Formula; Space group; System; Theory; Average distance from Cr to its 4 nearest neighbors [Å]; Average distance from W to its 4 nearest neighbors [Å]
CrWMn2O8; C2/m, No. 12; m/n superlattice, m = 2, n = 2; r²SCAN; 1.669; 1.780